Calculated properties

At the r2SCAN level, In₂Na₂Se₃Te [C2] shows a mean bond length between the Na site and its 4 nearest neighbours of 2.948 angstrom.